Calculated properties

When an O atom (neighbours Zn at 1.95 Å (which has 4 O), Zn at 1.97 Å (4 O), Zn at 1.99 Å (4 O), Ga at 2.10 Å (4 O); 2.45 Å from the defect) at interstitial H (charge -1; as H on metal; nearest metals Ga at 1.6 Å, Ga at 2.4 Å, Zn at 2.4 Å, Zn at 2.9 Å and In at 3.2 Å) in a-In–Ga–Zn–O with cation ratio In:Ga:Zn = 5:1:6 is calculated with HSE06 ΔSCF on r2SCAN geometries (remark: not checked against measurements; a learned potential made the glass; usually not the lowest form at this charge; without the cell's charged background, about 0.2 eV higher per unit of positive charge), the ΔEB(O 1s) with respect to the pristine-film O average is 0.07 eV.